Simulation summary

formula; case; functional; remark; result
β-Si₃N₄(101̄0) (NH₂: 4.5 nm⁻², NH: 4.5 nm⁻²); "etch step (*N)2SiF2 + H2O(g) → (*N)SiF2(OH) + *NH (H2O breaking the Si-N back bond; once the site has reacted with 1 HF), simulation cell of 1.32 nm²"; transition-state theory on rev-vdW-DF2//r²SCAN+rVV10; "r2SCAN+rVV10 missed its lab check on barriers; a lower path may exist"; "decadic logarithm of the barrier-crossing frequency per vacant site in s⁻¹ from the gas at 1 Torr and 250 °C -9.3; decadic logarithm of the barrier-crossing frequency per vacant site in s⁻¹ from the gas at 1 Torr and 600 °C -4.8; decadic logarithm of the barrier-crossing rate constant in s⁻¹ from the adsorbed state at 25 °C -17.8; decadic logarithm of the barrier-crossing rate constant in s⁻¹ from the adsorbed state at 250 °C -5.2; decadic logarithm of the barrier-crossing rate constant in s⁻¹ from the adsorbed state at 600 °C 1.5"
Si(111) surface with each topmost Si atom bonded to one H atom; etch step (*Si)GeH2(OH) + H(g) → *Si• + GeH3(OH)(g) (H• breaking the last Ge-Si back bond, from the Ge side), simulation cell of 1.15 nm²; transition-state theory on HSE06-D3(BJ)//r²SCAN+rVV10; "this method missed its lab check on barriers; a lower path may exist; for an etchant aimed at that atom, though a free one may go elsewhere; semilocal DFT tends to lower or remove radicals' barriers"; "decadic logarithm of the barrier-crossing frequency per vacant site in s⁻¹ from the gas at 1 Torr and 25 °C 2.6; decadic logarithm of the barrier-crossing frequency per vacant site in s⁻¹ from the gas at 1 Torr and 250 °C 3.8; decadic logarithm of the barrier-crossing frequency per vacant site in s⁻¹ from the gas at 1 Torr and 600 °C 4.4"
α-cristobalite SiO₂(101) with 4.9 single Si-OH groups per nm²; reaction O-H* + SbCl3 → O-SbCl2* + HCl (first ligand exchange), A = 1.63 nm² per surface cell; transition-state theory on RPBE//r²SCAN+rVV10; "r2SCAN+rVV10 missed its lab check on barriers; this method's largest rise lies between other states"; "log10 of the number of barrier crossings per second per free site from the gas at 1 Torr, 100 °C -9.6; log10 of the number of barrier crossings per second per free site from the gas at 1 Torr, 200 °C -7.6; log10 of the number of barrier crossings per second per free site from the gas at 1 Torr, 300 °C -6.2; log10 of the number of barrier crossings per second per free site from the gas at 1 Torr, 400 °C -5.2"
Ge(100)-(2×1)-H with singly H-terminated dimer atoms; reaction Ge-H* + ZrCl4 → Ge-ZrCl3* + HCl (ligand exchange on a hydrogen-ended surface), A = 1.28 nm² per surface cell; transition-state theory on r²SCAN+rVV10; "not checked against measurements; the products lie above the transition state"; "log10 of the number of barrier crossings per second per free site from the gas at 1 Torr, 100 °C -10.0; log10 of the number of barrier crossings per second per free site from the gas at 1 Torr, 200 °C -7.5; log10 of the number of barrier crossings per second per free site from the gas at 1 Torr, 300 °C -5.8; log10 of the number of barrier crossings per second per free site from the gas at 1 Torr, 400 °C -4.7; log k (base 10, s⁻¹) referenced to the adsorbed state, T = 100 °C -5.5; log k (base 10, s⁻¹) referenced to the adsorbed state, T = 200 °C -1.5"
fluorinated (101̄0)-oriented wurtzite ZnO, fluorine areal density 11.9×10¹⁴ cm⁻²; ligand transfer F* + SiF3Cl → Cl* + SiF4, which hands Cl to a top Zn atom (originally bonded to 4 F and 1 O), surface area of 1.34 nm² per cell; transition-state theory on r²SCAN+rVV10; "this method missed its lab check on barriers; a higher saddle may lie on the way; other bonds change too; the saddle covers only a later part of the step; the saddle may be that of another motion; the surface is metastable, as it has a lower form"; "common logarithm of the reaction frequency per free site in s⁻¹ at 150 °C, gas supplied at 1 Torr 4.2; common logarithm of the reaction frequency per free site in s⁻¹ at 250 °C, gas supplied at 1 Torr 3.2; common logarithm of the reaction frequency per free site in s⁻¹ at 350 °C, gas supplied at 1 Torr 2.5; common logarithm of the elementary-step rate constant in s⁻¹ at 150 °C, referenced to an intermediate 5.5; common logarithm of the elementary-step rate constant in s⁻¹ at 250 °C, referenced to an intermediate 7.1; common logarithm of the elementary-step rate constant in s⁻¹ at 350 °C, referenced to an intermediate 8.1"
adsorbate-free amorphous HfO₂; etch step SF6(g) → F (on 1 Hf) + SF5 (on 1 Hf and 1 O) (SF6 breaking its S-F bond), surface area of 1.19 nm² per cell; transition-state theory on HSE06-D3(BJ)//r²SCAN+rVV10; "not checked against measurements; a lower path may exist; one patch of a glass that a learned potential made"; "common logarithm of the reaction frequency per free site in s⁻¹ at 25 °C, gas supplied at 1 Torr -17.5; common logarithm of the reaction frequency per free site in s⁻¹ at 250 °C, gas supplied at 1 Torr -8.3; common logarithm of the reaction frequency per free site in s⁻¹ at 600 °C, gas supplied at 1 Torr -3.2; common logarithm of the elementary-step rate constant in s⁻¹ at 25 °C, referenced to the adsorbed state -13.6; common logarithm of the elementary-step rate constant in s⁻¹ at 250 °C, referenced to the adsorbed state -1.7; common logarithm of the elementary-step rate constant in s⁻¹ at 600 °C, referenced to the adsorbed state 4.7"
Si₀.₅Ge₀.₅(100)(2×1) with two H per dimer (one on each atom); etch step (*Ge)(*Si)(*SiH)GeH + H2O(g) → (*Ge)(*Si)GeH(OH) + *SiH2 (H2O breaking the Ge-Si dimer bond), Ge centre, starting bond lengths Ge–H 1.54 Å, Ge–Si 2.40 Å, Ge–Si 2.46 Å, Ge–Ge 2.44 Å, 2.46 Å bond cleaved, surface area per cell 1.22 nm²; transition-state theory on HSE06-D3(BJ)//r²SCAN+rVV10; "r2SCAN+rVV10 missed its lab check on barriers; one random arrangement of the alloy"; "decadic logarithm of the barrier-crossing frequency per vacant site in s⁻¹ from the gas at 1 Torr and 25 °C -19.4; decadic logarithm of the barrier-crossing frequency per vacant site in s⁻¹ from the gas at 1 Torr and 250 °C -9.8; decadic logarithm of the barrier-crossing frequency per vacant site in s⁻¹ from the gas at 1 Torr and 600 °C -4.5; decadic logarithm of the barrier-crossing rate constant in s⁻¹ from the adsorbed state at 25 °C -13.3; decadic logarithm of the barrier-crossing rate constant in s⁻¹ from the adsorbed state at 250 °C -2.5"
tetragonal SrTiO₃(001) exposing a bare SrO surface plane; etch step CH3F(g) → CH3 (on 1 O) + F (on 2 Sr), with the surface's Ti-O parted (CH3F breaking its C-F bond), surface area of 1.21 nm² per cell; transition-state theory on ωB97M-V//r²SCAN+rVV10; not checked against measurements; "common logarithm of the reaction frequency per free site in s⁻¹ at 25 °C, gas supplied at 1 Torr -27.4; common logarithm of the reaction frequency per free site in s⁻¹ at 250 °C, gas supplied at 1 Torr -14.6; common logarithm of the reaction frequency per free site in s⁻¹ at 600 °C, gas supplied at 1 Torr -7.6; common logarithm of the elementary-step rate constant in s⁻¹ at 25 °C, referenced to the adsorbed state -23.8; common logarithm of the elementary-step rate constant in s⁻¹ at 250 °C, referenced to the adsorbed state -8.4; common logarithm of the elementary-step rate constant in s⁻¹ at 600 °C, referenced to the adsorbed state -0.1"
otherwise H-covered Ge(001) with a (2×1) reconstruction; "reaction H2O(g) → OH* + H* (dissociative adsorption; OH goes to the Sn atom and H to the Ge atom) at the two atoms of one dimer (bare Ge and bare Sn), A = 2.56 nm² per surface cell"; transition-state theory on RPBE//r²SCAN+rVV10; r2SCAN+rVV10 missed its lab check on barriers; "log10 of the number of barrier crossings per second per free site from the gas at 1 Torr, 300 °C -4.8; log10 of the number of barrier crossings per second per free site from the gas at 1 Torr, 400 °C -3.7; log10 of the number of barrier crossings per second per free site from the gas at 1 Torr, 500 °C -2.9"
otherwise uncovered (101̄0) surface of AlN; "reaction Al(CH3)3(g) + NH2* → NH(Al(CH3)2)* + CH4(g) (exchange with a surface group; the two bonds swap partners) at a surface Al atom, H on an adjacent N, 1.23 nm² surface cell"; transition-state theory on rev-vdW-DF2//r²SCAN+rVV10; not checked against measurements; "log10 of the number of barrier crossings per second per free site from the gas at 1 Torr, 1100 °C 0.4; log10 of the number of barrier crossings per second per free site from the gas at 1 Torr, 1350 °C 0.3; log10 of the number of barrier crossings per second per free site from the gas at 1 Torr, 1600 °C 0.2; log k (base 10, s⁻¹) referenced to the adsorbed state, T = 1100 °C 7.8; log k (base 10, s⁻¹) referenced to the adsorbed state, T = 1350 °C 8.7; log k (base 10, s⁻¹) referenced to the adsorbed state, T = 1600 °C 9.3"
pristine InP(110) surface; etch step CH3Cl(g) → CH3 (on 1 P) + Cl (on 1 In) (CH3Cl breaking its C-Cl bond), surface area of 1.47 nm² per cell; transition-state theory on rev-vdW-DF2//r²SCAN+rVV10; not checked against measurements; "common logarithm of the reaction frequency per free site in s⁻¹ at 25 °C, gas supplied at 1 Torr 0.4; common logarithm of the reaction frequency per free site in s⁻¹ at 250 °C, gas supplied at 1 Torr 1.1; common logarithm of the reaction frequency per free site in s⁻¹ at 600 °C, gas supplied at 1 Torr 1.6; common logarithm of the elementary-step rate constant in s⁻¹ at 25 °C, referenced to the adsorbed state 3.5; common logarithm of the elementary-step rate constant in s⁻¹ at 250 °C, referenced to the adsorbed state 7.2; common logarithm of the elementary-step rate constant in s⁻¹ at 600 °C, referenced to the adsorbed state 9.2"
adsorbate-free anatase TiO₂(101); reaction NH3 → NH2* + H* (dissociative adsorption), in-plane supercell area of 1.16 nm²; transition-state theory on HSE06-D3(BJ)//r²SCAN+rVV10; r2SCAN+rVV10 missed its lab check on barriers; "log10 of the number of barrier crossings per second per free site from the gas at 1 Torr and 400 °C 1.7; decadic logarithm of the unimolecular rate constant (s⁻¹) for reaction of the adsorbed complex at 100 °C -4.7; decadic logarithm of the unimolecular rate constant (s⁻¹) for reaction of the adsorbed complex at 200 °C -1.2; decadic logarithm of the unimolecular rate constant (s⁻¹) for reaction of the adsorbed complex at 300 °C 1.1; decadic logarithm of the unimolecular rate constant (s⁻¹) for reaction of the adsorbed complex at 400 °C 2.7"
clean InN(0001)-2×2 with In adatoms; "reaction C3H8(g) → CH(CH3)2* + H* (dissociative adsorption; CH(CH3)2 goes to the In adatom and H to the In rest atom) at an adatom and the nearest rest atom (bare In and bare In), 1.30 nm² cell"; transition-state theory on HSE06-D3(BJ)//r²SCAN+rVV10; "r2SCAN+rVV10 missed its lab check on barriers; the path was followed in a higher electronic state"; "log10 of the number of barrier crossings per second per free site from the gas at 1 Torr, 400 °C -7.7; log10 of the number of barrier crossings per second per free site from the gas at 1 Torr, 550 °C -6.0; log10 of the number of barrier crossings per second per free site from the gas at 1 Torr, 700 °C -4.7"
hydroxylated α-Al₂O₃(0001) slab carrying 15.3 bridging OH groups per square nanometre; "reaction O-Si(SiCl3)Cl2* + H2O → O-Si(SiCl3)Cl(OH)* + HCl (co-reactant's ligand exchange; following O-H* + Si2Cl6 → O-Si(SiCl3)Cl2* + HCl; the grafted Si is bonded to one O and two OH of the surface; SiCl3 = trichlorosilyl), in-plane supercell area of 1.37 nm²"; transition-state theory on rev-vdW-DF2//r²SCAN+rVV10; "r2SCAN+rVV10 missed its lab check on barriers; the products lie above the transition state; the saddle may be that of another motion"; "log10 of the number of barrier crossings per second per free site from the gas at 1 Torr and 100 °C 5.1; log10 of the number of barrier crossings per second per free site from the gas at 1 Torr and 200 °C 4.6; log10 of the number of barrier crossings per second per free site from the gas at 1 Torr and 300 °C 4.2; log10 of the number of barrier crossings per second per free site from the gas at 1 Torr and 400 °C 4.1; decadic logarithm of the unimolecular rate constant (s⁻¹) for reaction of the adsorbed complex at 100 °C 5.7; decadic logarithm of the unimolecular rate constant (s⁻¹) for reaction of the adsorbed complex at 200 °C 7.1"
amorphous Ta2O5 with 4.7 OH per nm²; "reaction O-Ta(NMe2)4* + H2O → O-Ta(NMe2)3(OH)* + HNMe2 (co-reactant's ligand exchange; following O-H* + Ta(NMe2)5 → O-Ta(NMe2)4* + HNMe2; the grafted Ta is bonded to one O and one OH of the surface), 1.27 nm² cell"; transition-state theory on r²SCAN+rVV10; "this method missed its lab check on barriers; a barrierless path may exist; one patch of a glass that a learned potential made; the products lie above the transition state"; "log10 of the number of barrier crossings per second per free site from the gas at 1 Torr, 100 °C 4.0; log10 of the number of barrier crossings per second per free site from the gas at 1 Torr, 200 °C 3.5; log10 of the number of barrier crossings per second per free site from the gas at 1 Torr, 300 °C 3.2; log10 of the number of barrier crossings per second per free site from the gas at 1 Torr, 400 °C 2.9"
a-Si₂N₂O (1.7 NH₂ nm⁻², 3.4 OH nm⁻², 3.4 NH nm⁻²); "etch step (*NH)(*O)SiF2 + HF(g) → (*O)SiF3···*NH2 (HF adding across the Si-N back bond, with a neighbouring group of the surface as the proton's relay; once the site has reacted with 1 HF), before the step, the reacting Si has bonded neighbors F at 1.58 and 1.60 Å, O at 1.62 Å and N at 1.68 Å, simulation cell area 1.18 nm²"; transition-state theory on RPBE//r²SCAN+rVV10; "r2SCAN+rVV10 missed its lab check on barriers; a higher saddle may lie on the way; its edge-sharing tetrahedra may be unusually reactive; one patch of a glass that a learned potential made; one site of one small amorphous model; the surface is metastable, as it has a lower form"; "decadic logarithm of the barrier-crossing frequency per vacant site in s⁻¹ from the gas at 1 Torr and 250 °C -6.2; decadic logarithm of the barrier-crossing frequency per vacant site in s⁻¹ from the gas at 1 Torr and 600 °C -3.1; decadic logarithm of the barrier-crossing rate constant in s⁻¹ from the adsorbed state at 25 °C -12.9; decadic logarithm of the barrier-crossing rate constant in s⁻¹ from the adsorbed state at 250 °C -2.2; decadic logarithm of the barrier-crossing rate constant in s⁻¹ from the adsorbed state at 600 °C 3.5"